Simulation summary

Calculations on Sc3Pd2Ni in P4/mmm with HSE03 (remark: without LO-TO splitting) yield a maximum zone-center phonon frequency (no LO-TO splitting) of 258 cm⁻¹.

Calculations on NbNi2Si2 in I4/mmm with OFR2 yield a ΔHf of -0.6 eV/atom.

Calculations on orthorhombic Zr₄N in #65 with MACE-MPA-0 (machine-learned potential) yield a V/N of 19 Å³/atom.

Calculations on monoclinic Ca₂Cu₄Te₃Se in #8 with r2SCAN (remark: without LO-TO splitting) yield a maximum zone-center phonon frequency (no LO-TO splitting) of 202 cm⁻¹.

With BEEF-vdW, we obtain for monoclinic PdTa₂S₄Se₂ in #12 a V/N of 22 Å³/atom.

With PBEsol, we obtain for trigonal Ba₂CaTe₃ in #164 a lowest zone-centre optic mode frequency (negative when imaginary) of 57.23 cm⁻¹, an ε∞ (isotropic average) of 6.637 and a long-wavelength refractive index n∞ averaged over polarisation directions of 2.576.

With PET-OMAD-S (machine-learned potential), we obtain for LaMo2Ga2C in P4/mmm (on the lattice of LaMo2Si2C) (remark: without LO-TO splitting) a maximum zone-center phonon frequency (no LO-TO splitting) of 582 cm⁻¹.

With r2SCAN, we obtain for trigonal TiWVC₃ in #156 (under biaxial strain of -0.5% in the (101̄0) plane) a V/N of 10 Å³/atom.

Calculations on rhombohedral Ag₂ZrCl₆ in #148 (under biaxial strain of +1% in the (0001) plane) with rVV10 yield a lowest zone-centre optic mode frequency (negative when imaginary) of 24.96 cm⁻¹.

Calculations on Cs2PbClBr5 in I4mm with PET-OMAD-S+D3(BJ) (machine-learned potential) yield an elastic constant C44 of 11.82 GPa, a ν (Hill average) of 0.276, a longitudinal wave speed cL in a polycrystal of 2.376 km/s, a speed of sound (shear waves, polycrystal) of 1.322 km/s and a Debye temperature from elastic constants of 137.8 K.

With HSE06, we obtain for tetragonal VPd₂Pt in #123 (under biaxial strain of -0.8% in the (100) plane) a net spin moment of 0.4 μ_B/atom.

Calculations on orthorhombic titanium disulfide in #61 with GFN1-xTB (tight binding) (remark: without LO-TO splitting) yield a maximum zone-center phonon frequency (no LO-TO splitting) of 365 cm⁻¹.